DFT results

compound; system; method; remark; transition level above valence band (+1/0) [eV]; transition level below conduction band (+1/0) [eV]; transition level above valence band (0/-1) [eV]; transition level below conduction band (0/-1) [eV]
melilite-type strontium zinc silicate; silicon-site aluminum; HSE; further charges may be stable; 0.61; 5.20; 0.94; 4.87